crystal	system	method	result
gaseous GaMe2(SiMe3)	name: dimethyl(trimethylsilyl)gallium	ωB97M-V//ωB97X-D3(BJ)	Si 3p character of the orbital vacated on vertical ionization 32 %; C 2p character of the orbital vacated on vertical ionization 29 %; Ga 4p character of the orbital vacated on vertical ionization 18 %; H 1s character of the orbital vacated on vertical ionization 9 %; fraction of the vertically ionized orbital outside the occupied free-atom shells 4 %; √⟨r²⟩ of the orbital emptied upon vertical ionization 2.2 Å
gaseous SiI(NMe2)2	name: bis(dimethylamido)iodosilicon	ωB97M-V//ωB97X-D3(BJ)	Si 3p character of the orbital vacated on vertical ionization 33 %; I 5p character of the orbital vacated on vertical ionization 19 %; Si 3s character of the orbital vacated on vertical ionization 18 %; N 2p character of the orbital vacated on vertical ionization 18 %; √⟨r²⟩ of the orbital emptied upon vertical ionization 2.1 Å
gaseous Si(SiMe3)F2	name: difluoro(trimethylsilyl)silicon	ωB97M-V//ωB97X-D3(BJ)	Si 3p character of the orbital vacated on vertical ionization 62 %; Si 3s character of the orbital vacated on vertical ionization 12 %; F 2p character of the orbital vacated on vertical ionization 10 %; C 2p character of the orbital vacated on vertical ionization 6 %; fraction of the vertically ionized orbital outside the occupied free-atom shells 7 %; √⟨r²⟩ of the orbital emptied upon vertical ionization 1.9 Å
gaseous Si(CF3)3	name: tris(trifluoromethyl)silicon	ωB97M-V//ωB97X-D3(BJ)	Si 3p character of the orbital vacated on vertical ionization 64 %; Si 3s character of the orbital vacated on vertical ionization 12 %; F 2p character of the orbital vacated on vertical ionization 12 %; C 2p character of the orbital vacated on vertical ionization 5 %; fraction of the vertically ionized orbital outside the occupied free-atom shells 5 %; √⟨r²⟩ of the orbital emptied upon vertical ionization 1.6 Å
gaseous SiCl2(NMe2)	name: dichloro(dimethylamido)silicon	ωB97M-V//ωB97X-D3(BJ)	Si 3p character of the orbital vacated on vertical ionization 28 %; Si 3s character of the orbital vacated on vertical ionization 23 %; Cl 3p character of the orbital vacated on vertical ionization 20 %; N 2p character of the orbital vacated on vertical ionization 19 %; fraction of the vertically ionized orbital outside the occupied free-atom shells 5 %; √⟨r²⟩ of the orbital emptied upon vertical ionization 1.9 Å
gaseous SiCl2Br	name: bromodichlorosilyl radical	ωB97M-V//ωB97X-D3(BJ)	Si 3p character of the orbital vacated on vertical ionization 30 %; Si 3s character of the orbital vacated on vertical ionization 24 %; Cl 3p character of the orbital vacated on vertical ionization 24 %; Br 4p character of the orbital vacated on vertical ionization 16 %; fraction of the vertically ionized orbital outside the occupied free-atom shells 5 %; √⟨r²⟩ of the orbital emptied upon vertical ionization 1.9 Å
gaseous Si(NMe2)	name: (dimethylamido)silicon	ωB97M-V//ωB97X-D3(BJ)	Si 3p character of the orbital vacated on vertical ionization 95 %; √⟨r²⟩ of the orbital emptied upon vertical ionization 1.7 Å
gaseous SiMe2(OiPr)	name: isopropoxodimethylsilicon	ωB97M-V//ωB97X-D3(BJ)	Si 3p character of the orbital vacated on vertical ionization 52 %; Si 3s character of the orbital vacated on vertical ionization 15 %; O 2p character of the orbital vacated on vertical ionization 11 %; C 2p character of the orbital vacated on vertical ionization 8 %; H 1s character of the orbital vacated on vertical ionization 7 %; fraction of the vertically ionized orbital outside the occupied free-atom shells 5 %
gaseous SiF(NH3)	name: amminefluorosilicon	ωB97M-V//ωB97X-D3(BJ)	Si 3p character of the orbital vacated on vertical ionization 91 %; F 2p character of the orbital vacated on vertical ionization 6 %; √⟨r²⟩ of the orbital emptied upon vertical ionization 1.7 Å
gaseous SiHCl2	name: dichlorosilyl radical	ωB97M-V//ωB97X-D3(BJ)	Si 3p character of the orbital vacated on vertical ionization 45 %; Cl 3p character of the orbital vacated on vertical ionization 26 %; Si 3s character of the orbital vacated on vertical ionization 18 %; H 1s character of the orbital vacated on vertical ionization 7 %; fraction of the vertically ionized orbital outside the occupied free-atom shells 4 %; √⟨r²⟩ of the orbital emptied upon vertical ionization 1.8 Å
gaseous SiPh(OMe)	name: methoxo(phenyl)silicon	ωB97M-V//ωB97X-D3(BJ)	Si 3p character of the orbital vacated on vertical ionization 40 %; Si 3s character of the orbital vacated on vertical ionization 26 %; C 2p character of the orbital vacated on vertical ionization 16 %; O 2p character of the orbital vacated on vertical ionization 9 %; √⟨r²⟩ of the orbital emptied upon vertical ionization 1.8 Å
gaseous Si2H5Cl	name: chlorodisilane	ωB97M-V//ωB97X-D3(BJ)	Si 3p character of the orbital vacated on vertical ionization 44 %; Cl 3p character of the orbital vacated on vertical ionization 31 %; H 1s character of the orbital vacated on vertical ionization 18 %; fraction of the vertically ionized orbital outside the occupied free-atom shells 5 %; √⟨r²⟩ of the orbital emptied upon vertical ionization 2.0 Å
gaseous SiH2Cl	name: chlorosilyl radical	ωB97M-V//ωB97X-D3(BJ)	Si 3p character of the orbital vacated on vertical ionization 61 %; Cl 3p character of the orbital vacated on vertical ionization 14 %; Si 3s character of the orbital vacated on vertical ionization 12 %; H 1s character of the orbital vacated on vertical ionization 8 %; fraction of the vertically ionized orbital outside the occupied free-atom shells 4 %; √⟨r²⟩ of the orbital emptied upon vertical ionization 1.7 Å
gaseous Si(NCO)3	name: tris(isocyanato)silicon	ωB97M-V//ωB97X-D3(BJ)	Si 3p character of the orbital vacated on vertical ionization 37 %; Si 3s character of the orbital vacated on vertical ionization 25 %; N 2p character of the orbital vacated on vertical ionization 18 %; O 2p character of the orbital vacated on vertical ionization 10 %; C 2p character of the orbital vacated on vertical ionization 6 %; √⟨r²⟩ of the orbital emptied upon vertical ionization 2.0 Å
gaseous SiMe2(NHMe)	name: dimethyl(methylamido)silicon	ωB97M-V//ωB97X-D3(BJ)	Si 3p character of the orbital vacated on vertical ionization 49 %; N 2p character of the orbital vacated on vertical ionization 16 %; Si 3s character of the orbital vacated on vertical ionization 14 %; H 1s character of the orbital vacated on vertical ionization 8 %; C 2p character of the orbital vacated on vertical ionization 6 %; fraction of the vertically ionized orbital outside the occupied free-atom shells 5 %